Formula, Space group, System, Functional, Remark, Result, expt.
RuCoSi, #129, "biaxially strained by +3% in the (001) plane, cell otherwise fixed", PBEsol, -, "N(E) within ~0.2 eV of E_F 1.115 states/eV per atom; spin polarization P close to the Fermi level 11.35 %; largest local spin magnetic moment μ_spin 0.618 μ_B; strain energy E_s 30.99 meV atom⁻¹; average in-plane normal stress (+ tensile, − compressive) 13.27 GPa", -
VCuGa2, #123, -, r2SCAN, -, N(E) within ~0.2 eV of E_F 0.297 states/eV per atom; ⟨v_F⟩ 4.792 10⁵ m/s; Voigt–Reuss–Hill shear modulus 82.73 GPa; isotropic Young's modulus in the Voigt–Reuss–Hill (VRH) scheme 209.6 GPa; elastic modulus C11 249.5 GPa; elastic modulus C12 96.17 GPa, -
Cu2InSn, #59, orthorhombic Pmmn starting cell, HSE06, -, computed band-gap energy 0.00 eV, -
BaAl2Ga2O7, #176, -, HSE06, -, electron effective mass m* 0.38 mₑ, -
MnPdPtO6, P-31m, -, HSE06, not the ground state, net spin moment 0.33 μB/atom, -
Ir2AlIn, #164, -, r2SCAN, -, volume 15.3 Å3/atom, -
In2Ga2NAs3, #156, -, v2-sregTM, -, reflectance at 589 nm 32.30 %; RI at 589 nm 3.538; extinction coefficient at 589 nm 0.560; RI at 193 nm 1.349; extinction coefficient at 193 nm 2.424, -
MgSc2Ir, #123, "biaxially strained by +1% in the (110) plane, cell otherwise fixed", OFR2, -, computed band-gap energy 0.00 eV, -
AlAsO4, #63, -, HSE06, -, ΔE_f -2.05 eV per atom, AlAsO4 (P3121): formation enthalpy = -2.4721 eV/atom (298.15 K)
Rb2NaHoF6, #87, -, r²SCAN+SOC, -, largest local spin magnetic moment μ_spin 3.818 μ_B; max. abs. orbital moment on a single atom 0.954 μ_B, -
In2B2PAs3, #8, -, SCAN+rVV10, doubtful: it includes the strain energy of another functional's geometry, ΔE_f 0.12 eV per atom, -
Sr2HfPtO6, #12, under 10 GPa, r2SCAN, -, a-axis lattice constant 9.668 Å; length of lattice vector b 5.550 Å; unit-cell edge length c 5.654 Å; mass per unit volume 8.682 g/cc; average nearest-neighbor distance ⟨d_NN⟩ 2.085 Å, -
MgPtNiIn, #216, [111] axis strained uniaxially by +2%, vdW-DF3-opt2, -, N(E) within ~0.2 eV of E_F 0.511 states/eV per atom; ⟨v_F⟩ 6.730 10⁵ m/s; strain energy E_s 3.018 meV atom⁻¹; uniaxial normal stress (compression negative) 3.127 GPa, -
YTi3N4, #194, at the lattice parameters of YHf3N4, PBEsol, -, elastic modulus C33 303.6 GPa; elastic modulus C44 95.16 GPa; Poisson's ratio (Voigt–Reuss–Hill average) 0.172; polycrystalline P-wave velocity 7.269 km s⁻¹; transverse sound velocity v_t of the polycrystalline aggregate 4.573 km s⁻¹; elastic Debye temperature θ_D 654.7 K, -
Y6NiGe2, #189, +1% biaxial strain parallel to (10-10), r2SCAN, -, unit-cell edge length c 4.272 Å; mass per unit volume 5.373 g/cc; average nearest-neighbor distance ⟨d_NN⟩ 3.006 Å; distance from yttrium to the closest atom in its first coordination shell 2.922 Å; largest Y–ligand distance in the first coordination shell 3.520 Å; strain component in the direction normal to (10-10) -1.155 %, -
Pb2TiO4, #139, at the lattice parameters of Ca2TiO4, LDA, -, computed lowest direct band-gap energy E_dir 0.951 eV, -